1. interstitial oxygen in an m-HfO2(010) stack contacted on both sides by TiN(001) electrodes, with an O excess of 7.5 nm⁻², electrode outer plane, interface 1, 9.4×10¹³/cm²: r2SCAN (remark: one site in one model; the defect moves or rebonds away from this site) length of the O atom's shortest bond, to Ti 1.98 Å, Bader charge of the O atom -1.29 e
2. substitutional O_N in the a-Al2O3-based stack between TiN(001) electrodes, O excess 5.2 nm⁻², electrode surface layer at interface 1, local coordination 5×Ti, areal concentration 8.6×10¹³ cm⁻²: r2SCAN (remark: one site in one model) length of the O atom's shortest bond, to Ti 2.06 Å, Bader charge of the O atom -1.38 e